Calculated properties

r2SCAN+rVV10 gives F6Ge2Zn [C2/c] a zinc electric field gradient (V_zz) of 3.10 ×10²¹ V/m², an EFG asymmetry parameter η at the Zn site of 0.89, a size of the Zn NMR quadrupolar coupling C_Q of 9.16 MHz, a highest zero-field quadrupole resonance frequency of the Zn nuclei of 2.47 MHz, a germanium electric field gradient (V_zz) of -21.2 ×10²¹ V/m² and an EFG asymmetry parameter η at the Ge site of 0.39.
r2SCAN predicts that Au3Si2Y2 [C2/m] has a bare Drude plasma energy of 3.43 eV, a lowest bare plasma energy over all polarisations of 2.32 eV, a ħω of the lowest plasmon of 14.74 eV, a solar absorptivity of the opaque material of 47 %, a fraction of daylight transmitted by a 10-nm-thick film of 21 % and a width of the hyperbolic region of 0.00 eV.